## trigonal Zn2Ni2Ca3Sb4 (space group P-3m1, trigonal), point defect Al(Zn), 1 out of 6
LDA results
remark: doubtful: it includes the strain energy of another functional's geometry
substitution energy E_sub: -0.51 eV

## hexagonal VMoS2Se2 (space group P-6m2, hexagonal)
r2SCAN+D3(BJ) results
average DOS within approximately ±0.4 eV of the Fermi level: 0.302 states/eV per atom
spin polarization ratio near the Fermi energy: -25.36 %
largest atomic spin magnetic moment: 1.040 μB

## tetragonal PdCo4Sc5 (space group P4/mmm, tetragonal)
MACE-MPA-0 (machine-learned potential) results
lowest zone-centre optic mode frequency (negative when imaginary): 54.97 cm^-1

## MgIn2HfO6 (space group R3), Ga substituting for In (site 1 of 2), 1 in 8
r²SCAN results
substitution energy E_sub: -0.31 eV

## MoGaO3 (space group C2/c)
r2SCAN+rVV10 results
remark: not the ground state
theoretical band-gap energy: 0.71 eV

## trigonal Al2Ga2YLa (space group P-3m1, trigonal)
OFR2 results
average DOS within approximately ±0.2 eV of the Fermi level: 0.501 states/eV per atom

## orthorhombic BaCaCdPBi (space group Cmc21, orthorhombic)
r²SCAN results
effective mass of electrons: 0.35 m_0

## hexagonal MoTiB4 (space group P6/mmm, hexagonal), point defect C(B), 1 out of 16
r2SCAN+rVV10 results
substitution energy E_sub: 2.17 eV

## VP2S6 (space group R3), sheet, 1 layer
LDA results
largest atomic spin magnetic moment: 1.097 μB

## rhombohedral Al4Ir3 (space group R-3m, rhombohedral), (0001) surface, 6.7 Å thick layer
PBEsol results
average DOS within approximately ±0.2 eV of the Fermi level: 0.411 states/eV per atom

## L12 Al3Ti, point defect Hg(Al), 1 out of 24
HSE06 results
substitution energy E_sub: 0.43 eV

## hexagonal RuMgAs (space group P-62m, hexagonal), (10-10) surface, 5.8 Å thick layer
r2SCAN+SOC results
average DOS within approximately ±0.2 eV of the Fermi level: 0.686 states/eV per atom